Compound, Symmetry, Case, Theory, Result
baddeleyite (ZrO2), -, "platinum at the zirconium position (Pt_Zr), charge state -2", DFT (r2SCAN), Bader charge of Zr (one atom 4.6 Å from the defect's centre) 2.64 e
HfZrO4, Pc, "F on O's site next to N on O's site, polar orthorhombic phase, Hf and Zr in alternate (001) planes, charge -2, on the O site with 2 Zr at 2.04 to 2.16 Å and 1 Hf at 2.13 Å and the O site with 2 Hf at 2.12 to 2.24 Å and 2 Zr at 2.15 to 2.26 Å", DFT (r2SCAN), Bader charge of Zr (one atom 1.7 Å from the defect's centre) 2.48 e; Bader charge of Hf (one atom 2.4 Å from the defect's centre) 2.61 e; Bader charge of O (one atom 2.4 Å from the defect's centre) -1.32 e; Bader charge of O (one atom 2.7 Å from the defect's centre) -1.36 e; Bader charge of O (mean over 2 atoms 3.0 Å from the defect's centre) -1.34 e; Bader charge of Hf (one atom 3.0 Å from the defect's centre) 2.65 e